Calculated properties

## polar orthorhombic (Pca21) ZrO2 with Gd on 6.25% of the cation sites and F on 3.12% of the anion sites, stress-free, one quasi-random Zr30Gd2O62F2 cell, uniform polarization reversal through the tetragonal structure
LDA results
remark: not checked against measurements
activation barrier for ferroelectric switching: 32.3 meV per formula unit
ΔE(reversed − initial), same dopant site occupancy: 4.8 meV per formula unit
P$_{s}$ along c (ΔP/2): 51.8 μC/cm2

## ordered Hf$_{0.5}$Zr$_{0.5}$O$_{2}$ [No. 65], tungsten-for-zirconium substitution (WZr)
DD-RSH-CAM results
remark: this charge state isn't settled
distance between W and its nearest neighbor O in the +2 charge state: 1.90 Å
off-center displacement of W (charge state +2): 0.01 Å
distance between W and its nearest neighbor O in the +1 charge state: 1.93 Å
off-center displacement of W (charge state +1): 0.00 Å
distance between W and its nearest neighbor O in the 0 charge state: 2.02 Å
off-center displacement of W (charge state 0): 0.00 Å

## beta-Ga2O3 [C2/m], Fe on Ga's site, in its lowest form at each charge
DD-r²SCAN results
remark: the spin is unsure; the supercell may bias an open shell's anisotropy; not checked against measurements
formation energy shift per percent of tensile biaxial (001) strain, q = +1, at E$_{F}$ = E$_{V}$: 32 meV/%
strain coefficient of the formation energy for uniaxial stress along [100], tension positive, charge state q = +1, E$_{F}$ = VBM: 32 meV/%

## gaseous LaF3, name: lanthanum trifluoride
ωB97M-V without VV10//ωB97X-D3(BJ) results
remark: not checked against measurements
static electronic polarizability (α$_{xx}$ + α$_{yy}$ + α$_{zz}$)/3: 5.29 Å3